r2SCAN gives F₃OOs (Cc) a volume per atom of 13 A^3/atom.